Computed values

Formula, Space group, System, Method, Remark, Result
tetragonal HfTiNi2Cu2In2, No. 115, "neutral Ti-on-Hf antisite defect (Ti(Hf)), 32 atoms per supercell, pure elements as reference", HSE06, doubtful: it includes the strain energy of another functional's geometry, formation energy 0.30 eV
V3Ni5, Pbam, "Fe substituting for V (next to 8 Ni and 4 V), 1 in 12", r2SCAN, -, lattice constant a 5.070 Å; lattice constant b 10.13 Å; lattice constant c 3.472 Å; mean distance from the doped site to its 12 nearest neighbours 2.484 Å; change in volume per atom -1.018 %